Computed values

compound, symmetry, system, method, remark, result
Si, Fd-3m, "[100] tensile test at a constant confining pressure of 4 GPa, other stresses relaxed, stress and strain measured from the hydrostatically compressed state", r2SCAN, on a k-mesh that may miss the band edges, calculated E_gap (tensile strain = 12.5%) 0.00 eV; calculated E_gap (tensile strain = 15%) 0.00 eV; calculated E_gap (tensile strain = 17.5%) 0.00 eV; calculated E_gap (tensile strain = 20%) 0.00 eV; calculated E_gap (tensile strain = 22.5%) 0.00 eV; calculated E_gap (tensile strain = 25%) 0.00 eV
AlN, P6_3mc, "periodically ordered alloy containing 1 Y_Al per 2 Al lattice sites, wurtzite, charge-neutral AlYN2 cell, space group P3m1, Y occupying entire (0001) planes, (10-10)[-12-10] shear with all other stress components relaxed", HSE06 on r2SCAN geometries, on a coarse k-mesh that may miss the band edges, "Eg at the highest stress reached in r2SCAN (highest filled to lowest empty state, 0 if the impurity supplies carriers) 2.81 eV"